Calculated properties

Task: estimate the MACE-MPA-0 (machine-learned potential) result for CaP₂ (P2₁/m, monoclinic).
Answer: E_form -0.73 eV atom⁻¹

Q: What does TM give for AlIrMo₃Ti₃ (R3, rhombohedral)?
A: The E_form is -0.38 eV atom⁻¹.